First-principles data

Calculations on ordered Mo₀.₇₅W₀.₂₅O₃ (No. 1) with r2SCAN meta-GGA yield a transverse speed of sound in a polycrystal of 2.779 km/s and an elastic Debye temperature of 383.2 K. With PET-OMat-S (machine-learned potential), we obtain for Sn₃As₂Se₃S₃ (No. 1) a transverse speed of sound in a polycrystal of 1.634 km/s and an elastic Debye temperature of 180.5 K. Calculations on Cr₃Co₆InGa₂ (No. 71) with SevenNet-0 (machine-learned potential) yield a transverse speed of sound in a polycrystal of 1.833 km/s and an elastic Debye temperature of 268.9 K. With PET-OMat-S (machine-learned potential), we obtain for Mn₃CrAl₂B₄ (No. 8) a transverse speed of sound in a polycrystal of 4.991 km/s and an elastic Debye temperature of 786.9 K. With DFT (PBEsol), we obtain for ordered In₀.₁₂₅Ga₀.₆₂₅Al₀.₂₅P (No. 160) a transverse speed of sound in a polycrystal of 3.525 km/s and an elastic Debye temperature of 423.8 K. Calculations on Sn₃GeSi₂ (No. 44) with DFT-LDA yield a transverse speed of sound in a polycrystal of 2.813 km/s and an elastic Debye temperature of 312.2 K. With DFT (PBEsol), we obtain for ordered Mo₀.₅W₀.₅O₃ (No. 2) a transverse speed of sound in a polycrystal of 2.571 km/s and an elastic Debye temperature of 352.9 K. Calculations on Ir₄In₄AlB (No. 12) with HSE06 hybrid DFT yield a transverse speed of sound in a polycrystal of 2.338 km/s and an elastic Debye temperature of 304.8 K. Calculations on Cs6H4IBr (C2/m) with DFT (PBEsol) yield a transverse speed of sound in a polycrystal of 1.262 km/s and an elastic Debye temperature of 124.8 K. With HSE06 hybrid DFT, we obtain for Sr₂LaNbO₆ (No. 12) a transverse speed of sound in a polycrystal of 2.986 km/s and an elastic Debye temperature of 403.8 K. Calculations on ordered SnSe₁.₂₅S₀.₇₅ (No. 8) with MACE-MPA-0 (machine-learned potential) yield a transverse speed of sound in a polycrystal of 2.020 km/s and an elastic Debye temperature of 224.2 K. With DFT (PBEsol), we obtain for BeZn₃Se₂Te₂ (No. 25) a transverse speed of sound in a polycrystal of 2.321 km/s and an elastic Debye temperature of 268.8 K. Calculations on MoPd (Pmma) with DFT (PBEsol) yield a transverse speed of sound in a polycrystal of 3.127 km/s and an elastic Debye temperature of 425.2 K. Calculations on ordered Cd₀.₂₅Hg₀.₇₅S₀.₂₅Se₀.₇₅ (No. 6) with Stillinger-Weber (force field) yield a transverse speed of sound in a polycrystal of 1.751 km/s and an elastic Debye temperature of 193.9 K. With vdW-DF2, we obtain for Cu₂Si (No. 71) (remark: doubtful: it relaxed to a cell whose proportions differ from the given one's by over 8%) a transverse speed of sound in a polycrystal of 1.573 km/s and an elastic Debye temperature of 220.5 K. With DFT (PBEsol), we obtain for Au2CdSiSe2Te2 (C2) a transverse speed of sound in a polycrystal of 1.267 km/s and an elastic Debye temperature of 142.8 K. Calculations on ordered GaAlTe₀.₅Se₂.₅ (No. 1) with PET-MAD-S 1.6+D3(BJ) (machine-learned potential) yield a transverse speed of sound in a polycrystal of 2.186 km/s and an elastic Debye temperature of 243.2 K. Calculations on ordered Mg₀.₅Cd₀.₅In₂O₄ (No. 216) with PET-MAD-S 1.6 (machine-learned potential) yield a transverse speed of sound in a polycrystal of 2.821 km/s and an elastic Debye temperature of 397.8 K. Calculations on Li₂SiTe₃ (No. 9) with DFT (PBEsol) yield a transverse speed of sound in a polycrystal of 1.335 km/s and an elastic Debye temperature of 146.1 K. With DFT (PBEsol), we obtain for K4Ca2Cd2BiSb3 (Fmm2) a transverse speed of sound in a polycrystal of 1.738 km/s and an elastic Debye temperature of 177.5 K. With PET-OMat-S (machine-learned potential), we obtain for Ta₂TiMo₉ (No. 71) a transverse speed of sound in a polycrystal of 2.784 km/s and an elastic Debye temperature of 368.3 K. With SevenNet-l3i5 (machine-learned potential), we obtain for Ba2Mg2Te3Se (Pm) a transverse speed of sound in a polycrystal of 1.627 km/s and an elastic Debye temperature of 169.7 K. Calculations on Ca₂MgSbAs (No. 36) with DFT (PBEsol) yield a transverse speed of sound in a polycrystal of 2.755 km/s and an elastic Debye temperature of 304.9 K. With r2SCAN meta-GGA, we obtain for MgTaIr₂ (No. 47) a transverse speed of sound in a polycrystal of 2.521 km/s and an elastic Debye temperature of 335.7 K.